First-principles data

compound & symmetry & theory & formation energy from the elements [eV/atom] \\
\hline
Pd$_4$SnSi & Pnma & DFT-r2SCAN & -0.62 \\